Compound  System  Functional  Remark  Result
amorphous Hf0.1667Si0.1667O0.6667  interstitial Ni (Ni_i), mean across sites  HSE  this method failed its lab check; a learned potential made the glass; the carrier often lies away from the defect  trap level E_t − E_v (3+/2+) 0.22 eV; trap depth E_c − E_t (3+/2+) 5.72 eV
amorphous ZnO-Ga2O3-SiO2 (22.4 mol% SiO2 and 17.6 mol% Ga2O3, balance ZnO)  -  r²SCAN  a learned potential made the glass  ε_s 10.315